crystal, symmetry, case, theory, remark, specific surface energy [J/m^2]
Y2Rh2Zn, Immm, "(010) surface, 11.6 Å film", optB86b-vdW, doubtful: it includes the strain energy of another functional's geometry, 1.68
BaSi₂, C2/m, "(010) surface plane, 6.3 Å thick film", r²SCAN, -, 0.58
CsZnBr3, C2/m, "(001) surface, 5.8 Å film", PET-MAD-S 1.6 (machine-learned potential), -, 0.08
ZrTiCu, P4/nmm, "(100) surface, 7.6 Å film", GGA-PBEsol, -, 2.17
Ag₃Zn₄Al₄, P-1, "(100) surface plane, 4.7 Å thick film", vdW-DF-cx, doubtful: it includes the strain energy of another functional's geometry, 1.40
Cu2HfP2, P-3m1, "(10-11) surface, 8.6 Å film", r²SCAN, -, 1.78
Y₆C₂N, C2/m, "(010) surface plane, 7.1 Å thick film", HSE, doubtful: it includes the strain energy of another functional's geometry, 1.36
Rh₅Pd, P4/mmm, "(110) surface plane, 7.6 Å thick film", optPBE-vdW, doubtful: it includes the strain energy of another functional's geometry, 2.34
GaAl₂N₃, I-4m2, "(100) surface plane, 7.8 Å thick film", GGA-PBEsol, -, 2.27
AgIn₄, I4/m, "(001) surface plane, 4.9 Å thick film", PET-OMat-S (machine-learned potential), -, 0.33
YTlSSe, P6₃mc, "(11-20) surface plane, 10.1 Å thick film", TM, doubtful: it includes the strain energy of another functional's geometry, 0.73
CaMgAgGa, F-43m, "(110) surface plane, 7.3 Å thick film", GGA-PBEsol, -, 0.80